DFT results

We ran r2SCAN+D3(BJ) on Bi2Hg3I2 [No. 2] (remark: without LO-TO splitting) and found that its ω_max(Γ) is 157 cm^-1.
We ran SevenNet-l3i5 (machine-learned potential) on CrY2N [No. 166] (+3% biaxial strain in the (0001) plane) and found that its energy relative to the unstrained structure is 12.22 meV atom⁻¹ and its average of the two in-plane principal stresses (tension taken as positive) is 3.083 GPa.
We ran PBEsol on InSn2Au [No. 119] and found that its heat of formation is 0.00 eV per atom.
When Sn4SSe3 [R-3m] (-3.6% uniaxial strain along [1-100], other dimensions held) is calculated with PBEsol, the min. optical phonon freq. at Γ (imag. as negative) is 50.22 cm^-1.
We ran r²SCAN on Co2YLa [No. 38] and found that its DOS within ~0.4 eV of EF is 0.580 states/eV per atom, its spin polarization near the Fermi level is 6.82 %, its frequency of the highest optical mode at Γ in the computed cell is 318.3 cm^-1, its maximum local spin moment is 1.260 μ_B and its mixing energy relative to LaCo and YCo in the P63/mmc structure is 23.29 meV atom⁻¹.
We ran r2SCAN+D3(BJ) on NbOClBr2 [No. 5] (-0.8% uniaxial strain along [100]) (remark: without LO-TO splitting) and found that its ω_max(Γ) is 652 cm^-1.
When GaRhMg [No. 189] is calculated with PBEsol (remark: without LO-TO splitting), the ω_max(Γ) is 253 cm^-1.
We ran r²SCAN on half-Heusler IrZrSb (-2.4% biaxial strain in the (001) plane) and found that its density ρ is 10.89 g cm⁻³, its mean distance to the closest neighbouring atom is 2.719 angstrom, its minimum first-shell distance around Sb is 2.719 angstrom, its longest Sb–X distance (X = first-shell neighbor) is 2.719 angstrom and its perpendicular strain ε⊥ along the (001) normal is 2.241 %.
We ran PBEsol on BaMgIn3 [I-4m2] and found that its volume is 28.5 Å³ per atom.
When CdZnMg4Se6 [No. 12] is calculated with r²SCAN, the heat of formation is -1.15 eV per atom.
When Cs2HgGeSe4 [I-42m] is calculated with r²SCAN, the min. optical phonon freq. at Γ (imag. as negative) is 33.42 cm^-1, the relative permittivity εr (electronic contribution, averaged over directions) is 5.076, the direction-averaged n(0) is 2.253 and the birefringence Δn (ne − no) is 0.415.
When Cu2Ba2SSe2 [No. 12] is calculated with vdW-DF-cx, the heat of formation is -1.29 eV per atom.
When AsSeCl [No. 12] (at 2 GPa) is calculated with rVV10, the a-axis lattice constant is 12.14 angstrom, the lattice parameter b is 3.741 angstrom, the c-axis lattice parameter is 6.451 angstrom, the density ρ is 4.386 g cm⁻³, the mean distance to the closest neighbouring atom is 2.649 angstrom and the minimum first-shell distance around Se is 2.581 angstrom.
When Ga3PAsSb [No. 8] (on the lattice of In3PAsSb) is calculated with SevenNet-0 (machine-learned potential), the min. optical phonon freq. at Γ (imag. as negative) is 46.82 cm^-1.
When CdFrCl3 [No. 221] is calculated with PBEsol+SOC (remark: doubtful), the hole conductivity effective mass (directional harmonic mean) is 0.619 mₑ.
When D022 niobium trialuminide [No. 139] (-0.5% uniaxial strain along [100]) is calculated with PET-OMat-S (machine-learned potential), the energy relative to the unstrained structure is 0.215 meV atom⁻¹ and the uniaxial stress (tension positive) is -0.856 GPa.
We ran PET-OMAD-S (machine-learned potential) on NbNaS2 [No. 194] and found that its bulk modulus is 77 GPa.
When CdMg2S3 [No. 9] (on the lattice of Mg2ZnS3) is calculated with SCAN0, the computed minimum direct band gap is 4.940 eV.
We ran r²SCAN on Zn4Se2STe [No. 6] and found that its avg. distance from Zn to its 4 NNs is 2.478 angstrom.
When ordered Rb0.75Li0.25I2 [No. 8] is calculated with DD-RSH-CAM+SOC, the computed electronic band gap is 2.22 eV.
When GePb3C3Sn [No. 160] is calculated with PET-OMAD-S (machine-learned potential), the heat of formation is 1.11 eV per atom.
We ran BEEF-vdW on Sn2PdAg5Mg4 [No. 8] (remark: doubtful: it includes the strain energy of another functional's geometry) and found that its heat of formation is -0.19 eV per atom.
We ran PBEsol on LiZnSn [F-43m] and found that its volume is 18.7 Å³ per atom.
We ran MACE-MPA-0 (machine-learned potential) on HfSiS4 [No. 141] and found that its bulk modulus is 80 GPa.